With r2SCAN ΔSCF on r2SCAN+rVV10 geometries, we obtain for an N atom (in C6H18HfN3; bonded to 2 C and Hf, and to Zn of the surface; one of 2 alike) of the adsorbed product of the step Hf(NMe2)4 → Hf(NMe2)3* + NMe2* on clean wz-ZnO(10-10) surface (coverage 0.75 per nm²) (remark: its lab check passed, but had no case like this; the product may have lower forms) a core-level N 1s binding energy (from the vacuum level of the adsorbate-free surface, calibrated to one measured line) of 403.54 eV.

With r2SCAN+rVV10, we obtain for W(CO)6 adsorbed on Ru(0001)-(2×2)-O with 0.25 ML O in hcp hollows (coverage 0.99 per nm², intact) (remark: at best metastable, as a reacted form is lower in r2SCAN+rVV10) a net Bader charge on the adsorbate of -1.19 e and a work function change on adsorption of -0.34 eV.

With B2GP-PLYP-D3(BJ)//ωB97X-D3(BJ), we obtain for symmetric cleavage of the isolated [MgBr2]2 dimer into two neutral MgBr2 units (remark: not checked against measurements) a bond dissociation energy at 0 K of 1.72 eV.

With PBE0-D3(BJ)/SMD//B3LYP-D4, we obtain for the aqueous cleavage of the Si-N bond of Si(NH2)3-NHSiH3 (a cluster model of silicon nitride) by HO2⁻ (keeping its O-O bond) (3 further explicit waters, etchant at 1 mol/L, associative path) (remark: this method missed its lab check; in ωB97M-V/SMD it lies below a neighboring minimum, so is no barrier from that side) a Gibbs energy of the third transition state relative to the separated reactants (Si-N breaks and H transfer, 25 °C) of 45.0 kJ/mol.

Calculations on an O atom (bonded to 2 In and 1 Ga at 1.89 to 2.17 Å) in amorphous oxide with a metal composition of In:Ga:Zn = 1:2:1 (defect-free, quenched sample 2) with r2SCAN with semicore states (remark: such values missed their lab check; a learned potential made the glass) yield a quadrupole coupling C_Q of ¹⁷O of 3.94 MHz.

With rev-vdW-DF2//r2SCAN+rVV10, we obtain for the reaction F(g) → F(surface) on initially bare Si0.5Ge0.5(100), with buckled dimers (p(2×2)), after adsorbing 16.3 F per nm² (1.23 nm² cell) (remark: r2SCAN+rVV10 missed its lab check on metals; a rebuilt layer, which a real surface needn't reach; one random arrangement of the alloy) a mean reaction energy (from zero up to this coverage) of -5.28 eV.

With a collision-limit estimate on ωB97M-V//PBE0-D3(BJ), we obtain for the gas-phase reaction TaFCl4 → TaFCl3 + Cl (remark: not checked against measurements) a log10 of an upper bound on the high-pressure rate constant in s⁻¹ (200 °C) of -22.2, a log10 of an upper bound on the high-pressure rate constant in s⁻¹ (300 °C) of -15.2 and a log10 of an upper bound on the high-pressure rate constant in s⁻¹ (400 °C) of -10.3.

With ωB97M-V/SMD//B3LYP-D4, we obtain for the oxidation of Si(SiH3)(SnH3)(OH)-H (a cluster analogue of SiGeSn) at its Si-H bond by ethaneperoxoic acid in aqueous media (3 further explicit waters, etchant at 1 mol/L, multistep oxidation) (remark: this method missed its lab check; the change with temperature is unreliable) a Gibbs energy barrier at 80 °C (largest rise from the reactants or any minimum reached first) of 126.6 kJ/mol and a log10 of the Eyring rate per bond in s⁻¹ (80 °C, 1 mol/L of etchant) of -5.9.

With ωB97X-D3(BJ), we obtain for gaseous WHF5⁺ (doublet, rearranged, cation of: pentafluorohydridotungsten) a Hirshfeld charge on the W atom of 1.11 e, a Hirshfeld charge on the H atom of 0.31 e, a least positive Hirshfeld charge on one F atom of -0.12 e, a most positive Hirshfeld charge on one F atom of -0.04 e, a Hirshfeld spin population on the W atom of 0.79 and a Hirshfeld spin population on the H atom of 0.00.

With rev-vdW-DF2, we obtain for an ordered monolayer of the amine C10H6F17N (R-NH2 → RNH2*, R = 1H,1H,2H,2H-perfluorodecyl) on unmodified molybdenum (110) (2.38 molecules per nm², 1 per cell) a number of gauche bonds in the tails of 0 per cell, a mean number of bonds to the surface of 1 per molecule and a bond length from the molecule's N to the surface's Mo of 2.32 Å.

With r2SCAN+rVV10, we obtain for polar o-ZrO2 with 6.25% of the cations replaced by Si (clamped to the polar phase's (111) plane at -2% biaxial strain, in its own lowest orientation, one quasi-random Zr30Si2O64 cell) (remark: the best-oriented polar phase is strongly distorted) a mean Bader charge of Si of 3.31 e, a mean Bader charge of Zr of 2.69 e and a mean Bader charge of O of -1.36 e.

Calculations on substitutional B neighboring C at an interstitial site (B_Si–C_i) in diamond cubic Si (Fd-3m) (charge 0, C2v symmetry, local vibrational mode: the 3rd highest of 4, an asymmetric Si-B-Si stretch) with r²SCAN yield a share of the mode's kinetic energy (on the defect's B) of 0.78, a share of the mode's kinetic energy (on a Si 2.04 Å from the defect's B, the higher in share of 2 such) of 0.11, a share of the mode's kinetic energy (on a Si 2.04 Å from the defect's B, the lower in share of 2 such) of 0.11 and an angle of the motion from a ⟨110⟩ direction (for the defect's B) of 1 degrees.

Calculations on gaseous Zr(OH)2⁺ (cation of: dihydroxozirconium) with ωB97M-V//ωB97X-D3(BJ) yield a ground-state spin multiplicity of 2.

With r2SCAN+rVV10, we obtain for SiHMe3 adsorbed on α-cristobalite SiO2(101) with 2.4 OSiMe3 and 2.4 OH per nm² (coverage 0.61 per nm², intact) (remark: distant slab atoms move, so it may depend on the cell's size; one of several forms of this termination) a deformation energy of the surface of 0.02 eV, a deformation energy of the adsorbate of 0.01 eV, an interaction energy of the deformed adsorbate and surface of -0.41 eV and a nonlocal dispersion term of the adsorption energy of -0.31 eV.

Calculations on the Al-terminated θ-CuAl2(110) / about 10 Å of melt-quenched TaN / Al-terminated θ-CuAl2(110) junction (mean of 3 small samples, listed from the bottom up, close-packed rows parallel) with r2SCAN + Landauer transport (remark: this method missed its lab check on sharp joins of pure metals; a learned potential made the glass) yield a specific resistance of 5.27 fΩ m².

Calculations on EtCOOH adsorbed on 4H-SiC(0001), with one OH on each top Si atom (coverage 1.02 per nm², intact) with RPBE-D3//r2SCAN+rVV10 (remark: not checked against measurements; an idealized termination) yield an adsorption energy (negative if bound) of -0.52 eV.

Calculations on polar orthorhombic Hf0.5Zr0.5O2 (space group 29) with cation-site Al at 6.25% and compensating O vacancies on 1.56% of the O sublattice (clamped to the polar phase's (111) plane at 0% biaxial strain, in its own lowest orientation, one quasi-random Hf15Zr15Al2O63 cell) with r2SCAN+rVV10 yield an effective coordination number of Al of 5.0, a mean bond length of Al of 1.898 Å, an effective coordination number of Hf of 6.6, a mean bond length of Hf of 2.126 Å, an effective coordination number of Zr of 6.5 and a mean bond length of Zr of 2.134 Å.

With r²SCAN, we obtain for GaN:Si (P6₃mc) with [Si] = 6.1×10²⁰ cm⁻³ (1.39% of N sites) (periodic array of neutral dopants, at the undoped r2SCAN lattice, no spin-orbit coupling) (remark: not checked against measurements) a band velocity relative to the undoped band's (corrected for the array's band folding, valence band, at the level that one hole per dopant would reach) of 0.97, a spectral weight kept by the unfolded band (valence band, at the level that one hole per dopant would reach) of 67 %, a share of the band on Si (valence band, at the level that one hole per dopant would reach) of 0.2 % and a share of the band on the replaced atom before doping (valence band, at the level that one hole per dopant would reach) of 1.1 %.

With r2SCAN+rVV10, we obtain for polar orthorhombic ZrO2 (space group 29) with cation-site Al at 6.25% and compensating O vacancies on 1.56% of the O sublattice ((111) film at 0% biaxial strain, one quasi-random Zr30Al2O63 cell, uniform polarization reversal with the polar and spacer layers swapping roles) (remark: not checked against measurements) a switching barrier of 26.8 meV per formula unit, an energy of the reversed state relative to the start, with the dopants left in place of 21.5 meV per formula unit, a spontaneous polarization (half the charge switched along c) of 38.9 μC/cm² and a spontaneous polarization (normal to the film) of 22.7 μC/cm².

Calculations on the reaction N-H* + BCl3 → N-BCl2* + HCl on amorphous Si2N2O with 1.7 NH2, 3.4 OH and 3.4 NH per nm² (1.18 nm² cell) with r2SCAN+rVV10 (remark: this method missed its lab check on barriers; includes a surface proton's move; its edge-sharing tetrahedra may be unusually reactive; one patch of a glass that a learned potential made; the slab has a lower form) yield an activation barrier (from the adsorbed state) of 0.73 eV.

With r²SCAN, we obtain for tetragonal WSi2 (I4/mmm) (C11b structure, in biaxial tension in (001), equal strains in the plane, free along its normal) a volume change (at 0.8% biaxial strain) of 1.3 %, a volume change (at 2% biaxial strain) of 3.4 %, a volume change (at 4% biaxial strain) of 6.9 %, a volume change (at 6% biaxial strain) of 10.6 %, a volume change (at 8% biaxial strain) of 14.3 % and a volume change (at 10% biaxial strain) of 18.1 %.

Calculations on a surface Ti atom (bonded to 3 O, and to O of the adsorbate; 0.6 Å above the adsorbate-free surface's top heavy atom) beside adsorbed atomic O on O-terminated TiN(111) (1 ML of O on the sites of the next N layer, with H on one third of the O atoms) (coverage 1.08 per nm²) with r2SCAN ΔSCF on r2SCAN+rVV10 geometries (remark: its lab check passed, but had no case like this; an idealized termination; a bond of the surface opens) yield a core-level Ti 2p3/2 binding-energy shift (relative to the substrate's own line) of 1.38 eV, an initial-state part of the Ti 2p3/2 shift (relative to the substrate's own line) of 1.04 eV and a final-state (screening) part of the Ti 2p3/2 shift (relative to the substrate's own line) of 0.34 eV.

Calculations on the W(CO)(NO)⁻ + CO channel of dissociative attachment to W(CO)2(NO) in the gas phase with CCSD(T)//ωB97X-D3(BJ) (remark: not checked against measurements; some of this molecule's thresholds have a large triples correction) yield a thermochemical threshold energy at 0 K of -0.24 eV.

Calculations on wurtzite AlN with 16.7% Ca and 16.7% Zr on the cation sublattice ((0001) film at +3% biaxial strain, one quasi-random Al32Ca8Zr8N48 cell, single domain) with r2SCAN+rVV10 (remark: this method missed its lab check) yield a piezoelectric constant d33,f of a clamped film (along its normal) of 14.88 pm/V.

With RPBE//rev-vdW-DF2, we obtain for the conversion of surface-bound Al(CH3)3 and RhCl(PF3)2 into surface-bound Al(CH3)3Cl and Rh(PF3)2 on Rh(211) (remark: this method puts whole depositions too far uphill; a bond is so stretched that an adsorbate may be little more than its pieces; a pose with a barely broken bond is lower) a reaction energy (each species adsorbed separately) of 0.05 eV.

Calculations on the eighth transition state in the aqueous cleavage of the Si-N bond of Si(NH2)2F-NHSiH3 (a cluster model of silicon nitride) by water (helped by H2SO4) (3 further explicit waters, etchant at 1 mol/L, its parts already together, associative path; at this point: H transfer) with B3LYP-D4/C-PCM yield a Si-N distance (bond to the leaving group) of 1.964 Å and a magnitude of the imaginary frequency of 675 cm-1.

Calculations on gaseous AlF3(CO) (name: carbonyltrifluoroaluminium) with binary-encounter-Bethe (BEB) theory on Hartree-Fock orbitals with an ωB97M-V threshold (remark: not checked against measurements; its ionization threshold is unsure) yield an electron-impact ionization rate coefficient (Maxwellian electrons, kT = 2 eV) of 1e-17 m³/s, an electron-impact ionization rate coefficient (Maxwellian electrons, kT = 3 eV) of 2.1e-16 m³/s, an electron-impact ionization rate coefficient (Maxwellian electrons, kT = 5 eV) of 2.9e-15 m³/s and an electron-impact ionization rate coefficient (Maxwellian electrons, kT = 10 eV) of 2.7e-14 m³/s.

Calculations on FeB-type TiSi (Pnma) with GGA-PBEsol (remark: not checked against measurements) yield a squared Drude plasma energy (along a) of 5.89 eV², a squared Drude plasma energy (along b) of 6.09 eV² and a squared Drude plasma energy (along c) of 6.14 eV².

With LAK on r2SCAN geometries, we obtain for a Zn atom (bonded to 4 O; 3.55 Å from the defect) at an O vacancy (charge +2; the missing O was bonded to 3 In and 1 Ga; nearest metals In at 2.2 Å, Ga at 2.2 Å, In at 2.4 Å, In at 2.9 Å and Zn at 3.5 Å) in amorphous-phase InGaZnO4 (remark: such values missed their lab check; a learned potential made the glass) a quadrupole coupling C_Q of ⁶⁷Zn of 17.7 MHz.

Calculations on the reaction Al(CH3CH(CH2)CH3)2(CH3CH(CH3)O)* → Al(CH3CH(CH2)CH3)2* + CH3CH(CH3)O* on Al-terminated Al3Ti(110) with r2SCAN+rVV10//rev-vdW-DF2 (remark: this method puts whole depositions too far uphill) yield a reaction energy (each species adsorbed separately) of 0.14 eV.

Calculations on a Zn atom (bonded to 4 O; 3.68 Å from the defect) at interstitial H (charge -1; as H on metal; nearest metals Zn at 1.8 Å, Zn at 1.9 Å, In at 2.1 Å, Zn at 2.9 Å and Zn at 3.0 Å) in amorphous indium-zinc oxide (1:3 In:Zn) with HSE06 on r2SCAN geometries (remark: such values missed their lab check; a learned potential made the glass; usually not the lowest form at this charge) yield a quadrupole coupling C_Q of ⁶⁷Zn of 31.3 MHz.

With optB88-vdW//rev-vdW-DF2, we obtain for RhI* ⟶ Rh* + I* at the Si-terminated RhSi(011) surface (MnP structure, lattice constants b < a < c) (remark: the same calculation in rev-vdW-DF2 missed its lab check; the top lies below the separated reactants or products) an activation barrier from the adsorbed reactant of 0.50 eV.